Q: What does r2SCAN on HSE06 geometries give for N on O's site next to O on N's site in Si2N2O (space group Cmc21) (charge +1, spin 1/2, about C1 symmetry, nucleus: N with 3 Si at 1.72 Å, 2.68 Å from the atom with the most spin) (remark: in a test radical the isotropic part was over 25% off the all-electron value)?
A: The a_iso(¹⁴N) is 9.45 MHz and the axial part b of the ¹⁴N hyperfine interaction (A∥ = a_iso + 2b) is 3.95 MHz.

Task: estimate the LDA result for calcium-doped wurtzite ZnO (41.7% of cation sites) (cell relaxed to zero stress, single Zn28Ca20O48 SQS, all units switched together via the layered hexagonal phase) (remark: the same calculation in r2SCAN+rVV10 missed its lab check; real films switch at far lower fields).
Answer: intrinsic coercive field for forward switching, from the steepest slope of the energy path 4.8 MV/cm and homogeneous-switching coercive field from the path's steepest slope, backward 8.2 MV/cm

Task: estimate the ωB97M-V/SMD//B3LYP-D4 result for the aqueous reaction in which HO2⁻, keeping its O-O bond, cleaves the Ta-N bond of TaO(OH)2-NHTaO(OH)2, modelling the oxidized surface of a nitride of Ta (3 additional explicit H₂O, etchant at 1 mol L⁻¹, path starting with binding of the new group at the metal center) (remark: this method missed its lab check; includes the metal's uptake of water; the metal may hold too few waters; forms with a further bridge, which can be much lower, were left out).
Answer: relative electronic energy of TS1 (Ta–O bond forming, separated reactants = 0) -234.6 kJ/mol, electronic energy of intermediate I1 (bond retained, non-aqua ligand newly attached to the metal) measured from the separated-reactant limit -254.3 kJ/mol, electronic energy of the second saddle point (H transfer) relative to the separated-reactant asymptote -242.2 kJ/mol, ΔE_elec (separated reactants → Int2, bond intact, new metal-bound group other than H2O) -272.8 kJ/mol and electronic energy change from the separated reactants to transition state 3 (hydrogen transfer) -272.2 kJ/mol

Task: estimate the ωB97M-V/SMD//B3LYP-D4 result for cleavage of Hf-O in Hf(OH)3-OAl(OH)2(H2O) (cluster model for doped/mixed HfO2) by H3PO4, in water (3 additional explicit H₂O, etchant at 1 mol L⁻¹, path starting with binding of the new group at the metal center) (remark: this method missed its lab check; the change with temperature is unreliable; the metal has fewer neighbors than in many solids, so may react far more easily than its film; the metal may hold too few waters; ωB97M-V's barriers on metals are below measured ones; forms with a further bridge, which can be much lower, were left out).
Answer: free energy of activation ΔG_act (80 °C, max. rise from reactants or any prior minimum) 42.5 kJ/mol, log10(k_Eyring/s⁻¹) per bond at 80 °C with 1 mol/L etchant 6.6, free energy of activation ΔG_act (160 °C, max. rise from reactants or any prior minimum) 43.9 kJ/mol and log10(k_Eyring/s⁻¹) per bond at 160 °C with 1 mol/L etchant 7.7